{"formula": "W3Re (0001)", "sg": "R-3m, No. 166", "case": "5.4 Å film", "xc": "GGA-PBEsol", "density of states within about 0.2 eV of the Fermi level [states/eV per atom]": 0.843}
{"formula": "HfCoNiSi2", "sg": "I-4m2, No. 119", "xc": "GGA-PBEsol", "density of states within about 0.2 eV of the Fermi level [states/eV per atom]": 0.692, "spin polarisation near the Fermi level [%]": 5.26, "largest spin moment on one atom [μB]": 0.288}
{"formula": "Pt2Mo-type VNi2 (001)", "sg": "Immm, No. 71", "case": "3.8 Å film", "xc": "PW91", "density of states within about 0.2 eV of the Fermi level [states/eV per atom]": 1.973}
{"formula": "tantalum metal", "case": "(111)-oriented slab, about 10 Å thick, with Fe for the outermost Ta", "xc": "GGA-PBEsol", "density of states within about 0.2 eV of the Fermi level [states/eV per atom]": 1.447, "spin polarisation near the Fermi level [%]": 7.73, "largest spin moment on one atom [μB]": 1.626}
{"formula": "CoNiGeSi", "sg": "Pmc2_1, No. 26", "xc": "GGA-PBEsol", "density of states within about 0.2 eV of the Fermi level [states/eV per atom]": 0.333}
{"formula": "FeNiB2", "sg": "Pmn2_1, No. 31", "xc": "GGA-PBEsol", "remark": "doubtful", "density of states within about 0.2 eV of the Fermi level [states/eV per atom]": 0.270}
{"formula": "TaSeTe", "sg": "R3m, No. 160", "xc": "optB88-vdW", "density of states within about 0.2 eV of the Fermi level [states/eV per atom]": 0.828, "mean Fermi velocity [10⁵ m/s]": 2.686}
{"formula": "L12 Fe3Ni (111)", "sg": "Pm-3m, No. 221", "case": "8.3 Å film", "xc": "GGA-PBE", "density of states within about 0.2 eV of the Fermi level [states/eV per atom]": 1.208, "spin polarisation near the Fermi level [%]": -68.79, "largest spin moment on one atom [μB]": 2.740}
{"formula": "ordered Hf0.5Ti0.5B (100)", "sg": "Pmn2_1, No. 31", "case": "9.4 Å film", "xc": "GGA-PBE", "density of states within about 0.2 eV of the Fermi level [states/eV per atom]": 0.584}
{"formula": "ordered In0.5Ga0.5Sb (010)", "sg": "Cm, No. 8", "case": "5.7 Å film", "xc": "r2SCAN+D3(BJ)-ATM", "density of states within about 0.2 eV of the Fermi level [states/eV per atom]": 0.348}
{"formula": "MnCoAs (100)", "sg": "Pmm2, No. 25", "case": "8.8 Å film", "xc": "DFT-LDA", "density of states within about 0.2 eV of the Fermi level [states/eV per atom]": 1.013, "spin polarisation near the Fermi level [%]": -10.53, "largest spin moment on one atom [μB]": 3.529}
{"formula": "TiNbC2", "sg": "R-3m, No. 166", "xc": "GGA-PBEsol", "density of states within about 0.2 eV of the Fermi level [states/eV per atom]": 0.310, "mean Fermi velocity [10⁵ m/s]": 6.214}